With DFT-r2SCAN, we obtain for Ba2PdCu3Ge4 [#115] an incompressibility of 62 GPa. With DFT-r2SCAN, we obtain for FeRh2Zn [#123] an absorption cross section per unit volume of a small sphere in water from 400 to 700 nm of 10 μm²/μm³ and an absorption cross section per unit volume of a small sphere in water from 700 to 1350 nm of 4.4 μm²/μm³. With r²SCAN+rVV10, we obtain for Ba5PdSe4 [#139] an incompressibility of 39 GPa. Calculations on Y2Co3P4 [#115] with DFT-r2SCAN yield a saturation magnetization of 0.061 T and a degree of spin polarisation at the Fermi energy of 6 %.